First-principles data

Q: What does scalar-relativistic r²SCAN give for the isolated neutral Al–Sn diatomic system (lowest-lying state found, rV(r)/(Z_1Z_2) in atomic units) (remark: not checked against measurements)?
A: The screening function at r = 0.6 Å is 0.0458, the screening function at r = 0.7 Å is 0.0332, the screening function at r = 0.8 Å is 0.0237, the screening function at r = 0.9 Å is 0.0165, the screening function at r = 1 Å is 0.0115 and the screening function at r = 1.1 Å is 0.00820.

Q: What does r²SCAN + Landauer transport give for the C54 TiSi$_2$ (011) twin boundary with Al substituting for Ti (3.53 solute atoms per nm², axes named a < b < c) (remark: this method missed its lab check on pure metals' clean boundaries; may not be converged)?
A: The solute contribution to the specific grain boundary resistance is 1.16 fΩ m², the resistance-area product is 1.98 fΩ m², the mean electron reflection probability is 54.8 % and the G/A (Landauer) is 0.2763 ×10¹⁵ S/m².

Task: estimate the PBEsol on r²SCAN+rVV10 geometries result for SrZrO$_3$ with the perovskite structure ((111) epilayer with -2% biaxial strain, sp. gr. P21/c, pseudocubic a ≤ b ≤ c) (remark: not checked against measurements).
Answer: site-averaged aa component of the O Born effective charge tensor -2.80 e, average Z*$_{bb}$(O) -2.81 e and mean Z*$_{cc}$(O) -2.81 e

Q: What does r²SCAN+rVV10 give for brookite TiO2 with 2 Er for Ti and 1 O vacancy in 16 formula units (lowest arrangement found, stress-free) (remark: this method missed its lab check; the rutile cell can't hold a distortion that may lower it; these methods wrongly put other TiO2 phases below rutile; the brookite cell's phonons weren't tested)?
A: The relative energy (rutile = 0) is -18.7 meV per formula unit.

Q: What does r²SCAN+rVV10 give for adsorbed XeF$_2$ on β-Ga$_2$O$_3$(010) after fluorination to 2.9 terminal plus 8.7 bridging F per nm² (molecular adsorption, coverage 0.73 nm⁻²) (remark: not checked against measurements; the surface is metastable, as it has a lower form)?
A: The adsorption energy (negative if bound) is -1.27 eV.

Task: estimate the HSE06 (relaxed in HSE06) result for interstitial Cl in amorphous In-Ga-Zn oxide (In:Ga:Zn = 2:1:1) (at a site where it rests at charge -1 as a chloride ion, with Cl bonded to Zn at 2.53 Å, Ga at 2.58 Å, In at 2.68 Å, Fermi level at the conduction band minimum, against ½Cl2) (remark: a learned potential made the glass; not checked against measurements; one site in one model).
Answer: defect formation energy E^f[X^q] for q = -1 -0.32 eV

Task: estimate the r²SCAN+rVV10 result for layered hexagonal AlN (layers constrained to be planar) co-doped with 2.08% Zn on the cation sublattice and 2.08% O on the anion sublattice (no applied stress, one SQS realization with cell contents Al$_{47}$ZnN$_{47}$O).
Answer: unit-cell volume per cation site 19.44 Å3 and c/a ratio 1.258

Task: estimate the optB88-vdW//rev-vdW-DF2 result for *Mo(OH) → *MoO + *H over Mo(111) (remark: this method puts whole depositions too far uphill).
Answer: Δ$_r$E for separately adsorbed species -0.50 eV

Task: estimate the r²SCAN on r²SCAN+rVV10 geometries result for a surface Si atom (bonded to 3 O, and to Cl of the adsorbate; 0.9 Å below the adsorbate-free surface's top heavy atom) beside reacted TaCl5 (inserted into a surface Si-O bond) on dried amorphous SiO2, with strained, exposed Si and 1.4 free OH per nm² (coverage 0.69 per nm²) (remark: one small patch, and a learned potential made the glass; the surface is metastable, as it has a lower form; other products may be lower).
Answer: Si Bader charge (ground state) 3.15 e and final-state partial charge on Si from Bader analysis, including the charge of the core hole 3.16 e

Task: estimate the rev-vdW-DF2 result for a C5H5 adsorbate layer on TiN(100) terminated by both N and Ti (cell cross-section 1.34 nm^2).
Answer: φ (coverage 0.7 nm⁻²) 3.55 eV, adsorbate Bader charge, averaged over the adlayer, at 0.7 adsorbates/nm² -0.58 e, φ (coverage 1.5 nm⁻²) 3.85 eV, adsorbate Bader charge, averaged over the adlayer, at 1.5 adsorbates/nm² -0.56 e, φ (coverage 2.2 nm⁻²) 4.09 eV and adsorbate Bader charge, averaged over the adlayer, at 2.2 adsorbates/nm² -0.55 e

Task: estimate the DD-RSH-CAM result for interstitial Zn in trigonal Te (P3121) (remark: a lower state may be missing; a further charge may be stable; a charge may not be stable; this method missed its lab check).
Answer: maximum stable charge state, q$_{max}$ 2 e and lowest stable net charge 0.00 e

Q: What does DFT-PBEsol give for polar orthorhombic ZrO$_2$ (space group Pca2₁) ((101) film, +1% epitaxial strain) (remark: not checked against measurements)?
A: The calculated band-gap energy is 3.88 eV.